RPBE predicts that tetragonal europium iridium germanide EuIrGe3 in I4mm, tetragonal has a Eu spin moment of 6.72 Bohr magnetons.
rVV10 predicts that orthorhombic CdEuGeSe4 in Ama2, orthorhombic has a Eu spin moment of 6.73 Bohr magnetons.
DFT (PBE) gives orthorhombic EuLiPSe4 in Ama2, orthorhombic a Eu spin moment of 6.78 Bohr magnetons.
PBE0 predicts that rock-salt europium telluride has a Eu spin moment of 6.96 Bohr magnetons. In experiments on it, the ordered moment is 6.94 μB (NaCl type, for Eu, extrapolated to 0 K).
DFT (PBEsol) predicts that rock-salt EuSe in Fm-3m has a Eu spin moment of 6.73 Bohr magnetons. Experiment gives it an ordered moment of 6.96 μB (NaCl type, for Eu, extrapolated to 0 K).
HSE06+D3 predicts that Li2EuGeS4 in I-42m has a Eu spin moment of 6.90 Bohr magnetons.
DFT (PBEsol) predicts that EuWO4 in I41/a has a Eu spin moment of 6.54 Bohr magnetons and a W spin moment of 0.09 Bohr magnetons.
BLYP gives tetragonal Eu2Ge2OS6Zn in P-421m, tetragonal a Eu spin moment of 6.77 Bohr magnetons.
BEEF-vdW gives orthorhombic europium indium phosphide Eu3In2P4 in Pnnm, orthorhombic a Eu spin moment of 6.82 Bohr magnetons.
vdW-DF-cx predicts that orthorhombic europium manganite has a Eu spin moment of 6.27 Bohr magnetons and a Mn spin moment of 2.64 Bohr magnetons.
DFT (PBEsol) gives perovskite ETO in Pm-3m, cubic a Eu spin moment of 6.60 Bohr magnetons.
vdW-DF3-opt2 predicts that monoclinic Eu2O2(SO4) (europium oxysulfate) in C2/c, monoclinic has a Eu spin moment of 6.03 Bohr magnetons and an O spin moment of 0.25 Bohr magnetons.
DFT-LDA gives hexagonal europium indium arsenide EuIn2As2 in P63/mmc, hexagonal a Eu spin moment of 6.75 Bohr magnetons.
LAK gives rock-salt europium(II) sulfide a Eu spin moment of 6.84 Bohr magnetons.
PBE+D3 gives cubic EuB6 (europium hexaboride) in Pm-3m, cubic a Eu spin moment of 6.65 Bohr magnetons.
BLYP gives tetragonal EuSe2 (europium diselenide) in I4/mcm, tetragonal a Eu spin moment of 6.78 Bohr magnetons.
DFT (PBE) gives EuCd2P2 in P-3m1 a Eu spin moment of 6.77 Bohr magnetons.
r2SCAN+D3 predicts that orthorhombic europium(III) fluoride has a Eu spin moment of 5.90 Bohr magnetons.
BEEF-vdW gives EuCdGeS4 in Ama2 a Eu spin moment of 6.86 Bohr magnetons.
HSE06+D3 gives monazite-type europium phosphate a Eu spin moment of 5.91 Bohr magnetons.
RPBE gives Eu3Fe5O12 in Ia-3d a Eu spin moment of 6.18 Bohr magnetons and a Fe spin moment of 3.59 Bohr magnetons.
RPBE predicts that double perovskite Ba2EuO6Sb has a Eu spin moment of 5.98 Bohr magnetons.
AM05 gives EuF2 in Fm-3m a Eu spin moment of 6.71 Bohr magnetons.
r2SCANh gives cubic EuO (europium monoxide) in Fm-3m, cubic a Eu spin moment of 6.73 Bohr magnetons. Experiment gives it an ordered moment of 6.9 μB (rock salt, for Eu).
r2SCAN+rVV10 predicts that monoclinic EuGeKS4 in P21, monoclinic has a Eu spin moment of 6.35 Bohr magnetons.
r2SCANh gives cubic Eu3S4 (europium(II,III) sulfide) in I-43d, cubic a Eu spin moment of 6.41 Bohr magnetons.
r2SCAN+rVV10 predicts that EuZn2P2 in P-3m1 has a Eu spin moment of 6.78 Bohr magnetons.
revPBE gives Eu9MgB20O41S2 in P63/m a Eu spin moment of 6.36 Bohr magnetons.
DFT-LDA gives cubic Eu (europium) in Im-3m, cubic a Eu spin moment of 6.96 Bohr magnetons. In experiments on Eu (bcc, Im-3m), the ordered moment is 5.9 μB (for Eu, neutron diffraction).
r2SCAN meta-GGA gives monoclinic EuGeK2Se5 in P21/c, monoclinic a Eu spin moment of 6.84 Bohr magnetons.
BLYP gives orthorhombic europium gallium selenide EuGa2Se4 in Fddd, orthorhombic a Eu spin moment of 6.89 Bohr magnetons.
r2SCAN meta-GGA predicts that KEuPSe4 in P21/m has a Eu spin moment of 6.85 Bohr magnetons.